First-principles data

## In-substituted Al0.67Sc0.33N in the zinc blende structure, with an In cation site fraction of 8.33%, zero pressure, one Al28Sc16In4N48 SQS
r2SCAN+rVV10 results
remark: not checked against measurements
lattice constant a: 4.580 Å

## iridium cluster containing 4 atoms, supported on platinum(111), non-reacted adsorption configuration
r2SCAN+rVV10 results
remark: this method missed its lab check; includes a change of the slab's own moment; the program warned about an electronic state
energy of the heaped or upright form less the flat-lying form: 0.59 eV

## 2×1 reconstruction of the clean Si(001) surface, reaction NH3(g) → NH2* + H* (dissociative adsorption) at neighbouring atoms of two dimers in one row (bare Si and bare Si), surface cell area 2.36 nm²
RPBE//r2SCAN+rVV10 results
remark: not checked against measurements; the path was followed in a higher electronic state
reaction energy (from the separated reactants to the product): -1.41 eV

## the first transition state in the aqueous oxidation of the Si-H bond of Si(SiH3)(NH2)(OH)-H (a cluster model of silicon with nitrogen) by HO2⁻, 3 further explicit waters, etchant at 1 mol/L, multistep oxidation; at this point: Si-O forms
ωB97M-V/SMD//B3LYP-D4 results
Si-H Wiberg bond order (bond to the leaving group): 0.83
intrinsic atomic orbital charge on the central Si: 1.15 e
intrinsic atomic orbital charge on the leaving H: -0.24 e
Si-O Wiberg bond order (forming bond): 0.17

## ZnO (wurtzite), Ca content 25% of cation sites, (0001)-oriented film at +1% biaxial strain, single Zn36Ca12O48 special quasirandom structure
PBEsol results
remark: not checked against measurements
longitudinal sound speed along c at open circuit: 5.73 km/s

## SiO2 on diamond(111), O atom (bonded to 1 C at 1.41 Å and 1 Si at 1.61 Å with an angle of 115°; 0.7 Å into the amorphous SiO2 from the interface) in a stack
HSE06 results
remark: one small model of the interface
intrinsic-atomic-orbital (IAO) charge of O (ground state): -0.66 e

## V_O near the a-Al2O3/a-SiO2 interface, a-Al2O3 side, 0.5 Å from interface 2, site with 3 Al nearest neighbors
HISS results
remark: one site in one model; a metastable level in HSE06; includes a wider rearrangement of the stack; not converged with the cell's size; the same calculation in HSE06 missed its lab check
transition level above valence band of amorphous Al2O3 (+1/0): 3.65 eV

## clean W(110), reaction HfCp(NMe2)3 → Hf(C5H5)(NMe2)2* + NMe2* (HfCp(NMe2)3 = (cyclopentadienyl)tris(dimethylamido)hafnium) at a full inhibitor layer of hexanethiol (bound by HexSH → C6H13S* + ½ H2; 6.1 per nm²), 1.48 nm² supercell, gas pressure 10 Pa
transition-state theory on r2SCAN+rVV10 results
remark: not checked against measurements; a structure isn't fully relaxed; a surface atom is drawn up, over an unknown barrier; from a constrained structure, not a true saddle; the final products' energy is unknown; with estimated vibrations
log10 of the net rate per site in s⁻¹, ignoring competing reactions (150 °C): -132.1
log10 of the net rate per site in s⁻¹, ignoring competing reactions (250 °C): -108.2
log10 of the net rate per site in s⁻¹, ignoring competing reactions (350 °C): -92.0

## H interstitial in amorphous Ga-Zn-O (Ga:Zn = 1:5), average over samples
HSE06 + transition-state theory with r2SCAN prefactors results
remark: a learned potential made the glass; the activation energy is too high, to judge by measurements
log10 of the defect's diffusivity in cm²/s (at 100 °C, Fermi level at the conduction band minimum, with trapping at charge -1): -18.0
log10 of the defect's diffusivity in cm²/s (at 200 °C, Fermi level at the conduction band minimum, with trapping at charge -1): -14.4
log10 of the defect's diffusivity in cm²/s (at 300 °C, Fermi level at the conduction band minimum, with trapping at charge -1): -12.1
log10 of the defect's diffusivity in cm²/s (at 400 °C, Fermi level at the conduction band minimum, with trapping at charge -1): -10.5

## OH-terminated amorphous TiO2 (4.1 OH nm⁻²), reaction O-[C3H9Si]* + MoCl5 → O-MoCl4* + [C3H9Si]Cl at a full inhibitor layer of (dimethylamino)trimethylsilane (bound by SiMe3(NMe2) + H* → SiC3H9* + C2H7N; 3.4 per nm²), less one molecule per cell,, 1.46 nm² surface unit cell
HSE06-D3(BJ)//r2SCAN+rVV10 results
remark: not checked against measurements; one patch of a glass that a learned potential made
reaction energy (from the separated reactants to the adsorbed products): -1.42 eV

## adlayer of RuCp on Al-terminated RuAl(100), 1.61 nm² surface supercell
rev-vdW-DF2 results
remark: not checked against measurements; a forced packing, past saturation
mean formation energy per adsorbate (5.0 per nm², against Ru(s), CH4(g) and H2(g)): 5.79 eV

## gas-phase dissociative electron attachment e⁻ + SeMe(NHMe) → Se(NHMe) + CH3⁻
ωB97M-V//ωB97X-D3(BJ) results
remark: not checked against measurements
thermochemical threshold energy at 0 K: 2.21 eV

## Mo(CH3NCH2)(N(CH3)2)3 adsorbed on Si-terminated Mo5Si3(110)
rev-vdW-DF2 results
shortest bond from adsorbate Mo to surface Si: 2.43 Å
shortest bond from adsorbate Mo to surface Mo: 2.94 Å
shortest bond from adsorbate C to surface Mo: 2.22 Å
shortest bond from adsorbate H to surface Mo: 1.97 Å
shortest bond from adsorbate N to surface Si: 1.84 Å
shortest bond from adsorbate N to surface Mo: 2.19 Å

## HCHO adsorbed on CoAl(110) exposing both Al and Co atoms
RPBE//rev-vdW-DF2 results
remark: the same calculation in rev-vdW-DF2 missed its lab check
adsorption energy (negative if bound): -0.89 eV
formation energy (against CH4(g), H2O(g) and H2(g)): 1.47 eV

## an adlayer of atomic B on Mo(110), 1.12 nm² cell
optB88-vdW//rev-vdW-DF2 results
remark: lies above a mixture of thinner and denser layers in rev-vdW-DF2
mean formation energy per adsorbate (2.7 per nm², against BH3(g) and H2(g)): -1.17 eV
mean formation energy per adsorbate (8.0 per nm², against BH3(g) and H2(g)): -1.26 eV
mean formation energy per adsorbate (14.3 per nm², against BH3(g) and H2(g)): -1.24 eV
mean formation energy per adsorbate (16.9 per nm², against BH3(g) and H2(g)): -1.21 eV

## CaPt5 (P6/mmm, hexagonal), single-crystalline, specularity parameter p = 0, average over crystal orientations
r2SCAN + SOC + a Boltzmann size-effect model results
remark: not checked against measurements; its bulk resistivity comes from a calculation that missed its lab check
square-wire resistivity at 295 K (5 nm wide): 54.2 μΩ cm
square-wire resistivity at 295 K (10 nm wide): 38.9 μΩ cm
square-wire resistivity at 295 K (20 nm wide): 31.3 μΩ cm
square-wire resistivity at 295 K (50 nm wide): 27.1 μΩ cm

## amorphous InGaZnO4 quenched at 270 K/ps, 24 Ga atoms, non-defective cell, melt-quench realization 1
r2SCAN results
remark: such values missed their lab check; a learned potential made the glass
mean size of the quadrupole coupling C_Q of ⁷¹Ga (over all): 16.6 MHz
mean size of the quadrupole coupling C_Q of ⁷¹Ga (over the 18 bonded to 4 O): 18.3 MHz
mean size of the quadrupole coupling C_Q of ⁷¹Ga (over the 5 bonded to 5 O): 12.6 MHz

## GaN (gallium(III) nitride), complex of a native nitrogen interstitial and boron at the gallium position, charge 0, spin 1/2, about Cs symmetry, nucleus: B with 4 N at 1.50 to 1.65 Å, part of the defect, 1.5 Å from the atom with the most spin
HSE06 results
remark: in a test radical the isotropic part was over 25% off the all-electron value
principal ¹¹B hyperfine value (smallest in size): -13.6 MHz
principal ¹¹B hyperfine value (middle in size): -20.8 MHz
principal ¹¹B hyperfine value (largest in size): -22.4 MHz
core-polarization part of the isotropic ¹¹B hyperfine coupling: 2.18 MHz

## amorphous indium gallium zinc oxide with an atomic ratio of In:Ga:Zn = 1:3:6, Zn atom (bonded to 4 O; 3.77 Å from the defect) at an O vacancy holding one H (charge +1; as H on metal; the missing O was bonded to 1 In, 1 Ga and 2 Zn; nearest metals Ga at 1.9 Å, Zn at 2.0 Å, Zn at 2.4 Å, In at 2.8 Å and Zn at 3.6 Å)
r2SCAN results
remark: such values missed their lab check; a learned potential made the glass
quadrupole coupling C_Q of ⁶⁷Zn: -15.6 MHz
field-gradient asymmetry η: 0.71

## low quartz (silicon dioxide), complex of magnesium at the silicon position and carbon at the oxygen position, C1-symmetric defect with net charge 0
r2SCAN results
remark: the ground state's spin is unsure
bond length C-O (at the defect): 1.366 Å
net spin moment: 2 μB

## Pca21-phase HfO2 doped with 6.25% Y and 3.12% Ti (cation-site basis) and containing 1.56% compensating O vacancies (O-site basis), zero pressure, one Hf29Y2TiO63 SQS
r2SCAN+rVV10 results
density: 9.957 g/cm³
effective polar phonon frequency: 299 cm-1

## the reaction Ti(C2H4)F3* → TiF3* + C2H4* on Al-terminated γ-TiAl(110)
harmonic transition-state theory on r2SCAN+rVV10//rev-vdW-DF2 results
remark: the same calculation in rev-vdW-DF2 missed its lab check on barriers; the energy of spin polarization is rev-vdW-DF2's; the slab's lower magnetic state isn't used
log10 of the backward rate constant in s⁻¹ (300 °C, per site at unit coverages): 11.1

## a free-standing (111) film of 5 cation layers cut from polar orthorhombic (Pca21) HfO2, polar axis c, at -3% biaxial strain, bare, faces named by its polarization as cut
r2SCAN on r2SCAN+rVV10 geometries results
remark: not checked against measurements; the film left that phase as it relaxed, and what it became depends on the search
excess energy per surface area (mean of both faces, relative to the equally strained crystal): 1.207 J/m²
energy relative to the bulk monoclinic (P21/c) phase without strain: 480.1 meV per cation
vacuum level at the polarization's positive face minus that at its negative face: -0.01 eV

## Ir(111)-(2×2) with 0.25 ML of O in fcc sites, C atom (bonded to 2 H and C, and to Ir of the surface; one of 2 alike) of intact adsorbed C2H4, 0.98 nm⁻² coverage
RPBE ΔSCF on r2SCAN+rVV10 geometries results
core-level C 1s binding energy (from the Fermi level, calibrated to one measured line): 283.63 eV

## oxygen vacancy in 4:1:1 amorphous In-Ga-Zn oxide (In:Ga:Zn cation ratio), 174-atom cell, configuration 6
r2SCAN + transition-state theory results
remark: a learned potential made the glass; not checked against measurements
activation energy of the defect's diffusivity (charge +2, 100 to 400 °C): 0.78 eV
log10 of the diffusivity's Arrhenius prefactor in cm²/s (charge +2, 100 to 400 °C): -2.2

## gaseous Me2SO2, name: dimethyl sulfone
ωB97X-D3(BJ) results
zero-point energy: 2.348 eV

## gas-phase reaction BiCl2(OtBu) → BiCl2 + OtBu
ωB97M(2)//PBE0-D3(BJ) results
remark: not checked against measurements
bond dissociation enthalpy at 298 K: 264.9 kJ/mol

## hydroxylated (-111) surface of monoclinic ZrO2 with 4.5 bridging OH groups per nm², band of the bend of OH bonded to two Zr (the lower in wavenumber of 2 such; 2 modes per cell) at the reacting site before the step O-H* + HfCl4 → O-HfCl3* + HCl, 1.3 nm² supercell
r2SCAN+rVV10 results
remark: not checked against measurements
infrared intensity (per cell, field normal to the surface): 79 km/mol

## gas-phase ligand exchange MoH2Cp2 + Al(CH3)3 → MoH2(CH3)Cp + Al(CH3)2Cp
ωB97M-V on a saddle from the learned potential OrbMol-v2 results
remark: not checked against measurements; DFT didn't confirm this saddle
transition-state electronic energy relative to the separated reactants (singlet path, step 1 of 2): 207.9 kJ/mol

## gas-phase reaction TeHEt → TeH2 + C2H4
r2SCAN-D4//PBE0-D3(BJ) results
remark: not checked against measurements
activation enthalpy at 298 K (one step): 187.0 kJ/mol

## clean TiN (100) facet, (benzene)(1,3-cyclohexadiene)ruthenium adsorbed on a full inhibitor layer of acetic acid (bound by AcOH → C2H3O2* + ½ H2; 5.6 per nm²), less one molecule per cell,, 1.78 nm² surface unit cell
transition-state theory on r2SCAN+rVV10 results
remark: not checked against measurements; its electronic state is in doubt; with estimated vibrations
Arrhenius activation energy of molecular desorption (250 °C): 1.01 eV
log10 of the prefactor of molecular desorption in s⁻¹ (250 °C): 17.9
log10 of the rate constant of molecular desorption in s⁻¹ (150 °C): 5.8
log10 of the rate constant of molecular desorption in s⁻¹ (250 °C): 8.2
log10 of the rate constant of molecular desorption in s⁻¹ (350 °C): 9.7

## zincblende SiGe, complex of the fluorine interstitial and a germanium vacancy defect, chemically ordered alloy, total spin moment of 2 μ_B in the -1 charge state and 1 μ_B in the -2 charge state
DD-r2SCAN results
remark: the spin is unsure
mass-weighted displacement ΔQ between the charge states (-1/-2): 3.35 amu^½ Å
largest displacement of an atom between the charge states (-1/-2): 0.37 Å